DFT results

[PBEsol ΔSCF on r²SCAN+rVV10 geometries] bare bixbyite In2O3(111), Cl atom (bonded to 3 In of the surface) of reacted MoO2Cl2 (split into ClMoO2 (on In and O) and Cl (on In)), coverage 0.56 per nm² (remark: its lab check passed, but had no case like this; other products may be lower): chlorine 2p3/2 ionisation energy referred to the adsorbate-free surface's vacuum level after calibration against a single measured line = 204.30 eV
[HSE06 hybrid DFT] overlayer of HfO2 on (001)-oriented GaAs terminated by gallium atoms, O atom (bonded to 2 Ga at 1.85 to 1.86 Å and 1 Hf at 2.12 Å; 0.1 Å into the GaAs from the interface) in a stack (remark: one small model of the interface): IAO atomic charge of oxygen in the electronic ground state = -0.78 e
[r²SCAN-D4//ωB97X-D3(BJ)] gaseous MnMe, name: methylmanganese (remark: not checked against measurements; a ground state's spin is unsure): AIE = 6.56 eV, VEA = 0.73 eV, adiabatic EA = 0.75 eV
[HSE06 hybrid DFT] 3C-SiC in F-43m, La migration by the interstitial mechanism, path: the lowest for long-range travel, charge +3 (remark: not checked against measurements): diffusion barrier = 3.30 eV, ΔVm (> 0 if the migration barrier rises under compression) = 0.4 Å³, lowest slope of migration energy vs. tensile biaxial strain in the (001) plane among hop orientations = -98 meV/%, highest slope of migration energy vs. tensile biaxial strain in the (001) plane among hop orientations = 172 meV/%, minimum strain derivative of the migration barrier over orientations, uniaxial stress along [110] (tensile strain positive) = -52 meV/%, maximum strain derivative of the migration barrier over orientations, uniaxial stress along [110] (tensile strain positive) = 207 meV/%
[transition-state theory on optB88-vdW//r²SCAN+rVV10] amorphous Si3N4 with 4.3 NH2 and 4.3 NH per 100 Å² of surface, reaction [C5H7O2]* + MoO2Br2 → Br* + [C5H7O2]MoO2Br at a full inhibitor layer of acetylacetone (enol) (bound by Hacac + NH2* → C5H7O2* + NH3; 3.4 per nm²), 1.16 nm² supercell, gas pressure 10 Pa (remark: not checked against measurements; a higher saddle may lie on the way; its edge-sharing tetrahedra may be unusually reactive; one patch of a glass that a learned potential made; the slab has a lower form; with estimated vibrations): log10 of the site-normalised net rate (s⁻¹) at 250 °C, parallel reactions not considered = -23.3, log10 of the site-normalised net rate (s⁻¹) at 400 °C, parallel reactions not considered = -18.2, log10 of the site-normalised net rate (s⁻¹) at 550 °C, parallel reactions not considered = -14.9
[r²SCAN+rVV10] substitutional defect (OH)_Se in an unsupported 2H-WSe2 monolayer (remark: such values missed their lab check): charge-state transition level (0/+) referenced to the VBM = 1.18 eV, charge-state transition level (0/+) under the CBM = 0.52 eV, vacuum-aligned ε(+1/0) = -4.16 eV, charge-state transition level (-/0) referenced to the VBM = 1.73 eV, charge-state transition level (-/0) under the CBM = -0.03 eV, vacuum-aligned ε(0/-1) = -3.61 eV
[CCSD(T)//PBE0-D3(BJ)] the gas-phase reaction B(allyl)Cl2 → BCl2 + allyl (remark: not checked against measurements; the program warned about an electronic state): DH_298 (bond dissociation enthalpy) = 371.4 kJ mol⁻¹
[r2SCAN meta-GGA] a-In–Ga–Zn–O with cation ratio In:Ga:Zn = 1:3:2, O atom (bonded to 1 In, 1 Ga and 2 Zn; 3.04 Å from the defect) at an O vacancy holding one H (charge -1; as H on metal; the missing O was bonded to 1 Ga and 3 Zn; nearest metals Ga at 1.6 Å, Zn at 1.6 Å, Ga at 2.0 Å, Ga at 3.2 Å and Ga at 3.3 Å) (remark: such values missed their lab check; a learned potential made the glass; it may ionize in a larger cell; metals trap two of the electrons, and in HSE06 such forms are almost never as stable as charge +1): ¹⁷O quadrupole coupling constant (C_Q) = -2.85 MHz, asymmetry parameter η of the electric field gradient tensor = 0.24
[ωB97M-V/SMD//B3LYP-D4] intermediate for Ga-As bond breaking in wet etching of GaAs by aqueous OH⁻ (cluster model Ga(OH)2(H2O)-AsH2), 6 further explicit waters, etchant at 1 mol/L, hydrolysis; at this point: with the bond broken and no new group other than water on the metal: Ga(central)–As(leaving) Wiberg index = 0.04, IAO partial charge of the central Ga = 1.36 e, leaving-arsenic IAO charge = -0.63 e
[a collision-limit estimate on ωB97M(2)//PBE0-D3(BJ)] gas-phase reaction SBr → S + Br (remark: not checked against measurements): log10 k∞ (s⁻¹), upper bound, 200 °C = -11.2, log10 k∞ (s⁻¹), upper bound, 300 °C = -6.7, log10 k∞ (s⁻¹), upper bound, 400 °C = -3.5
[HSE06-D3(BJ)//r²SCAN+rVV10] amorphous Al2O3 with 7.2 OH per nm², reaction CHO2* + H* → HCOOH at a full inhibitor layer of HCOOH (bound by HCOOH + OH* → CHO2* + H2O; 4.5 per nm²), 1.11 nm² cell (remark: r2SCAN+rVV10 missed its lab check on layers' densities and losses; one patch of a glass that a learned potential made; other bonds change too; the slab has a lower form): reaction barrier = 1.13 eV, E_rxn, adsorbed final state = 1.01 eV, overall reaction energy to the desorbed, non-interacting products = 1.52 eV, product desorption energy = 0.51 eV
[r²SCAN+rVV10//rev-vdW-DF2] CH2* ⟶ CH* + H* dissociation on the mixed Ru/Si-terminated (110) facet of RuSi (CsCl type) (remark: the same calculation in rev-vdW-DF2 missed its lab check): intrinsic activation energy of the surface step, from the adsorbed reactant = 0.29 eV
[transition-state theory on ωB97M-V//PBE0-D3(BJ)] gas-phase reaction AlH2(NEtMe) → AlH3 + MeN=CHMe (remark: not checked against measurements; the saddle lies below the separated products): common logarithm of the unimolecular rate coefficient in the high-pressure limit (s⁻¹), 200 °C = -3.0, common logarithm of the unimolecular rate coefficient in the high-pressure limit (s⁻¹), 300 °C = -0.2, common logarithm of the unimolecular rate coefficient in the high-pressure limit (s⁻¹), 400 °C = 1.8
[HSE06 hybrid DFT] a-In–Ga–Zn–O with cation ratio In:Ga:Zn = 10:1:1, O vacancy holding one H (charge 0; as H on metal; the missing O was bonded to 3 In; nearest metals In at 2.1 Å, In at 2.1 Å, In at 3.1 Å, In at 3.7 Å and Ga at 3.7 Å) (remark: not checked against measurements; a learned potential made the glass; it may ionize in a larger cell): energy measured from the midpoint of the two neighbouring charge states' energies (never thermodynamically stable if positive) = 0.39 eV
[r²SCAN + Boltzmann transport with a constant relaxation time] CsCl-type ScRu, DFT-r2SCAN optimised crystal structure (remark: this method missed its lab check on Hall coefficients for a constant mean free path): ordinary Hall effect (OHE) coefficient at 295 K (weak field, negative for electrons) = 0.452 ×10⁻¹⁰ m³/C
[harmonic transition-state theory on rev-vdW-DF2] reaction Co(cyclo[C(CHCH3)CHCHCHCH])(EtCp)* → Co(EtCp)* + cyclo[C(CHCH3)CHCHCHCH]* on Co(0001) (remark: this method missed its lab check on barriers): log10(kf/s⁻¹) at 200 °C = 4.6, log10(kf/s⁻¹) at 300 °C = 6.1, log10(kf/s⁻¹) at 400 °C = 7.2, 300 °C reverse rate constant per site at unit coverages, log10(k/s⁻¹) = -0.8